compound; space group; case; functional; remark; result; measured
VFeF4; Cmmm, #65; -; r2SCAN+U; -; magnetization M 0.2 μB/atom; -
AuSr2Si3; Fmmm, #69; -; r2SCAN, with independent particles; -; "thin-film extinction coefficient (k) at λ = 365 nm 2.24; n_film(365 nm) 2.86"; -
NaGaGeSe4; I-4; -; r2SCAN+rVV10; -; ΔEf -0.7 eV/atom; -
wurtzite aluminium arsenide; P63mc, #186; -; HSEsol; -; "high-frequency dielectric constant 8.20; lowest optical phonon frequency at Γ 73 cm-1; highest zone-centre vibrational frequency including the LO shift 405 cm-1"; AlAs (sphalerite, F-43m): electronic permittivity 8.16 (extrapolated to high frequency)
Ti2AlB2N2; R-3m; spin-orbit: if heavy; r2SCAN meta-GGA; -; "phonon-limited resistivity at 300 K along the most conductive direction (r2SCAN, with any spin-orbit correction) 9.67 micro-ohm cm; maximum-to-minimum directional resistivity ratio from r2SCAN with any spin-orbit coupling correction 4.08; phonon contribution to the electrical resistivity at 77 K (Ziman formula) 0.42 micro-ohm cm; d ln ρe-ph/dT at T = 300 K (r2SCAN, SOC-corrected where applicable) 0.501 % per K; Drude relaxation time at 300 K (r2SCAN, with any spin-orbit correction) 19.9 fs; plasma frequency (r2SCAN, with any SOC correction) 4.36 eV"; -
Cu10SrO6; P21/c, #14; temperature: 300; Boltzmann equation in PET-MAD, on a structure that the potential relaxed and DFT didn't; -; "mean phonon thermal conductivity κph at 300 K from the Peierls-Boltzmann equation with a learned interatomic potential 1.07 W/(m K); BTE-calculated κ_latt in the direction of easiest heat flow at 300 K (ML interatomic potential) 1.26 W/(m K); smallest principal value of the MLIP-based BTE lattice thermal conductivity tensor at 300 K 0.96 W/(m K); lattice thermal conductivity anisotropy ratio κ_max/κ_min at 300 K (BTE, machine-learned potential) 1.31; average lattice thermal conductivity without isotope scattering at 300 K from the Boltzmann transport equation with a machine-learned interatomic potential 1.07 W/(m K); average phonon linewidth-to-frequency ratio at 300 K from the Boltzmann transport equation with a machine-learned interatomic potential 3.16 %"; -
Mo3C2; R-3c; -; r2SCAN with the coupling to phonons; -; γ (r2SCAN) 25.37 mJ/(mol K²); -
InBeAsTe; P3m1, #156; -; r2SCAN+rVV10; -; ΔEf -0.4 eV/atom; -
Os4Re3Mo; P-6m2, #187; -; r2SCAN meta-GGA; -; ΔEf 0.0 eV/atom; -
Tc2BiLaO10; P1, #1; -; r2SCAN with independent particles and HSE06's gap, at 589 nm; -; "birefringence at 589 nm (if below the direct band gap) 0.051; n at 589 nm (for ħω < direct Eg) 2.31"; -
Be2Co; P-62m, #189; -; r2SCAN meta-GGA; -; ΔEf 0.0 eV/atom; -
Ti3LiS4; P-3m1, #164; -; r2SCAN meta-GGA; -; "root-mean-square band velocity at EF 1.99 10⁵ m/s; a-axis plasma energy ħω_p 2.26 eV; ωp,b 2.26 eV; plasma frequency ωp along c 1.22 eV"; -
Al2GaFeMg2O8; P2221, #17; -; r2SCAN+U; -; "modulus of rigidity (G) 93 GPa; Young's modulus 239 GPa"; -
Sn2Ge; P42/ncm; -; HSE06 with spin-orbit coupling; -; "energy gap Eg from HSE06 with spin-orbit interaction 0.81 eV; E_inv (HSE06, negative for inverted bands) 0.87 eV; HSE06 topological band gap 0.00 eV"; -
Pt2SrAs2; I4/mmm, #139; -; r2SCAN meta-GGA; -; mean atomic volume 21 Å³ per atom; -
Si2B3O6N; R32; -; r2SCAN meta-GGA; -; bulk modulus B 83 GPa; -
ZrScN2; I41/amd, #141; -; phonons alone in PBEsol, at 300 K; -; electron MFP at 300 K 9.9 nm; -
NiMg4O5; R-3m, #166; temperature: 300; r2SCAN+U; without scattering by spins; "lattice thermal conductivity along the most conductive direction at 300 K (BTE, r2SCAN+U) 24.90 W/(m K); average lattice thermal conductivity of the isotopically pure crystal at 300 K (BTE, r2SCAN+U) 22.66 W/(m K); lattice thermal conductivity along the a axis at 300 K from the Boltzmann transport equation with r2SCAN+U 24.90 W/(m K); r2SCAN+U phonon thermal conductivity in the b direction at 300 K from the Boltzmann transport equation 24.90 W/(m K); κph ∥ c (300 K, BTE, r2SCAN with Hubbard U) 12.46 W/(m K)"; -
(211)-oriented Ga7Rh3 surface; Im-3m, #229; -; r2SCAN meta-GGA; -; specific surface energy 1.0 J m-2; -
TlBa2BiTi4O12; Amm2; -; MPB, on r2SCAN with the gap of HSE06; -; smallest distance between the centers of two waveguides for 532 nm light 700 nm; -
AlIr5V6O24; Imm2; temperature: 300, grain: 50; Boltzmann equation in r2SCAN+U; -; mean fractional linewidth ⟨Γ/ω⟩ at T = 300 K from the r2SCAN+U phonon Boltzmann equation 0.85 %; -
(NO)(SO3F); P1; -; rev-vdW-DF2; -; "density ρ 2.21 g/cm3; formation energy with respect to competing phases -5 meV per atom"; -
Al4Ni2ZrSi; I4/mmm, #139; -; r2SCAN+rVV10; -; ΔEf -0.6 eV/atom; -
Ru3OsSi4; R3; (01-12) surface; r2SCAN meta-GGA; may be polar; specific surface energy 2.4 J m-2; -